Computed values

D022 VAl3 (space group I4/mmm) was studied in HSE06, where its frequency of the lowest Γ-point optical mode (negative values denote imaginary frequencies) equals 227.3 cm⁻¹.
Within r²SCAN, TaAuPtNi (space group I4̄m2, No. 119) (in the TaIrPtNi lattice) is found to have a directionally averaged resistivity–mean free path product of 14.66 10⁻¹⁶ Ω m², an ab-plane ρ × λ of 14.65 10⁻¹⁶ Ω m² and a ρ_0λ along c of 14.66 10⁻¹⁶ Ω m².
WReSSe₃ (space group Pmn2₁, No. 31) was studied in vdW-DF3-opt1, where its mean atomic volume equals 19.5 A^3/atom.
SnSi4Ge2C (space group Cm) (-4.5% biaxial strain in the (001) plane) was studied in HISS (remark: doubtful), where its strain energy equals 41.81 meV/atom.
NiRhF6 (space group R-3) (on the lattice of ZnRhF6) was studied in HSE06, where its theoretical VBM–CBM gap equals 2.24 eV.
Ga₅P₂As₂Sb (space group Imm2, No. 44) was studied in r²SCAN, where its mean atomic volume equals 22.8 A^3/atom.
Within PBEsol, RbKCsRhH₆ (space group P3m1, No. 156) is found to have an E_form of -0.33 eV per atom.
Mn3HgTe4 (space group P1) (-3% uniaxial strain along [010]) was studied in r²SCAN, where its longest Hg–X distance (X = first-shell neighbor) equals 2.838 Å and its average transverse strain equals 0.966 %.